compound; symmetry; method; result
K₄CuV₅O₁₅Cl; P4; r2SCAN shifted to the HSE06 gap; "refractive index at long wavelengths 1.87; electronic permittivity 3.51; refractive index at 589 nm 1.93; birefringence at long wavelengths 0.019; birefringence at 589 nm 0.042; onset of direct absorption at 1 per μm 3.53 eV"
RbNa3Pa4S12; Im-3; r2SCAN+rVV10 shifted to the HSE06 gap; "refractive index at long wavelengths 2.57; electronic permittivity 6.61; refractive index at 589 nm 2.93; onset of direct absorption at 1 per μm 2.72 eV; calculated onset above band gap 0.02 eV; onset of direct absorption at 10 per μm 2.74 eV"
BaSn₂F₆; C2/c; r2SCAN shifted to the HSE06 gap; "refractive index at long wavelengths 1.71; electronic permittivity 2.93; refractive index at 589 nm 1.75; birefringence at long wavelengths 0.049; birefringence at 589 nm 0.060; Abbe number 27"
RbPuTiCl6; C2/c; r2SCAN+U+rVV10 shifted to the HSE06 gap; "refractive index at long wavelengths 1.80; electronic permittivity 3.22; refractive index at 589 nm 1.44; birefringence at long wavelengths 0.250; birefringence at 589 nm 0.726; onset of direct absorption at 1 per μm 1.66 eV"